DFT results

C$_{4}$O$_{2}$Se$_{4}$ (space group P2$_{1}$/c) by EV93 -> hole eff. mass (directional harmonic avg.) 4.218 m_e
AlZn$_{2}$NS$_{2}$ (space group Cmc2$_{1}$) by DFT (PBEsol) -> hole eff. mass (directional harmonic avg.) 0.539 m_e